Calculated properties

TaW2Re [F-43m] by PET-OMat-S (machine-learned potential) => volume per atom 16.3 Å3/atom
MnNiS2 [Fd-3m] by vdW-DF-cx (remark: doubtful: it includes the strain energy of another functional's geometry) => E − E(R-3m ordering) 4.257 meV/atom
CaO3Ti [Pm-3m, no. 221], in the unit cell of SrTiO3 by PBE (remark: without LO-TO splitting) => ω_max(Γ) 511 cm⁻¹
CN3Ti4 [R-3m, no. 166], (0001) in-plane biaxial strain of -1.5% by PET-OMAD-S (machine-learned potential) => volume per atom 9.2 Å3/atom